Computed values

| Formula | Functional | Remark | Result |
|---|---|---|---|
| NbB2(0001) (P6/mmm)/InP(111)B (F-43m) | r2SCAN+rVV10 | this method failed a lab check: work of separation | work of separation per unit area 3.69 J m-2 |
| KTaO3(110) (Pm-3m)/YPtSb(110) (F-43m) | r2SCAN+rVV10 | - | work of separation per unit area 1.36 J m-2; minimum distance across the interface d_min 2.15 Å; interface dipole 0.213 eV |
| Li2CeP2(0001) (P-3m1)/V2O5(001) (P21/m) | r2SCAN+rVV10 | - | work of separation per unit area 0.801 J m-2; minimum distance across the interface d_min 1.85 Å; interface dipole -3.68 eV |
| PrCd(110) (Pm-3m)/NdPt2(110) (Fd-3m) | r2SCAN+rVV10 | - | work of separation per unit area 2.91 J m-2; minimum distance across the interface d_min 2.70 Å; ΔΦ (film relative to the substrate) -0.132 eV |
| HfN(100) (Fm-3m)/Cu(100) (Fm-3m), lattice match 3 | r2SCAN+rVV10 | - | work of separation per unit area 2.42 J m-2; minimum distance across the interface d_min 2.21 Å; ΔΦ (film relative to the substrate) -2.41 eV |
| P-4m2 HgCdTe2(100) [zincblende (110)] on P4mm PbTiO3(100) | r2SCAN+rVV10 | - | work of separation per unit area 0.412 J m-2; minimum distance across the interface d_min 2.23 Å; interface dipole 0.393 eV |
| LaCd(111) (Pm-3m)/BiVO4(010) (Pbcn) | r2SCAN+rVV10 | this method failed a lab check: work of separation | work of separation per unit area 1.74 J m-2 |
| SiO2(001) (I-42d)/SnO2(100) (P42/mnm) | r2SCAN+rVV10 | - | work of separation per unit area 1.33 J m-2; minimum distance across the interface d_min 1.67 Å; interface dipole -0.0489 eV |
| P-3m1 CaO2H2(0001) on Fm-3m MgO(100) | r2SCAN+rVV10 | - | work of separation per unit area 0.715 J m-2; minimum distance across the interface d_min 1.61 Å; interface dipole -1.27 eV |
| SrN2O6(100) (Pa-3)/CaHI(001) (P4/nmm) | r2SCAN+rVV10 | - | work of separation per unit area 0.147 J m-2; minimum distance across the interface d_min 3.35 Å; interface dipole 0.151 eV |
| K3Sb(0001) (P63/mmc)/MoSe2(0001) (P63/mmc), lattice match 2 | r2SCAN+rVV10 | - | work of separation per unit area 0.385 J m-2; minimum distance across the interface d_min 3.15 Å; interface dipole -2.02 eV |
| CuSe2(101) (Pnnm)/CdZnTe2(001) (P-4m2) [zincblende (100)] | r2SCAN+rVV10 | this method failed a lab check: work of separation | work of separation per unit area 0.479 J m-2 |
| TaN-terminated Ta2N(11−21) with a Mg(0001) overlayer | r2SCAN+rVV10 | - | interface separation energy 2.50 J m-2; work of adhesion W_ad (at most 2γ_metal) 1.33 J m-2; angle of contact 0 deg; interfacial separation 2.22 Å |
| Au(001) on ZnO(10−10) (wurtzite structure) | r2SCAN+rVV10 | this method failed a lab check: a work of adhesion's change between two substrates | interface separation energy 1.26 J m-2; work of adhesion W_ad (at most 2γ_metal) 1.26 J m-2; angle of contact 95.6 deg |
| YPt3(110) (Pm-3m)/Ag3PS4(100) (Pmn21) | r2SCAN+rVV10 | this method failed a lab check: work of separation | work of separation per unit area 2.10 J m-2 |
| Hf-terminated SrHfO3(010) with a Ru(0001) overlayer | r2SCAN+rVV10 | this method failed a lab check: a work of adhesion's change between two substrates | interface separation energy 1.68 J m-2; work of adhesion W_ad (at most 2γ_metal) 1.68 J m-2; angle of contact 119 deg |
| TiSi2(010) (Cmcm)/Ir(100) (Fm-3m), lattice match 3 | r2SCAN+rVV10 | - | work of separation per unit area 5.44 J m-2; minimum distance across the interface d_min 2.29 Å; ΔΦ (film relative to the substrate) -0.450 eV |
| Ni2B(110) (I4/mcm)/Ba2OTe(001) (P4/nmm) | r2SCAN+rVV10 | this method failed a lab check: work of separation | work of separation per unit area 1.18 J m-2 |
| Pt2B(0001) (P63/mmc)/Cu(111) (Fm-3m), lattice match 2 | r2SCAN+rVV10 | - | work of separation per unit area 3.69 J m-2; minimum distance across the interface d_min 2.46 Å; ΔΦ (film relative to the substrate) 0.513 eV |
| HoAs(100) (Fm-3m)/CaS(100) (Fm-3m), lattice match 2 | r2SCAN+rVV10 | this method failed a lab check: work of separation | work of separation per unit area 0.458 J m-2 |
| R-3m PtCoO2(0001) on C2/m In2Ge2O7(110), fit 2 | r2SCAN+rVV10 | this method failed a lab check: work of separation | work of separation per unit area 2.95 J m-2 |
| BaTiO3(11-20) (R3m)/KAuO2(010) (Pmmm) | r2SCAN+rVV10 | - | work of separation per unit area 0.375 J m-2; minimum distance across the interface d_min 2.50 Å; interface dipole 2.15 eV |
| BN(0001) (P63/mmc)/Ag2O3(110) (Fdd2) | r2SCAN+rVV10 | - | work of separation per unit area 0.612 J m-2; minimum distance across the interface d_min 1.47 Å; interface dipole -1.09 eV |
| CaMnO3(010) (Pnma)/Mg2Si(111) (Fm-3m) | r2SCAN+rVV10 | - | work of separation per unit area 3.18 J m-2; minimum distance across the interface d_min 1.68 Å; interface dipole 3.04 eV |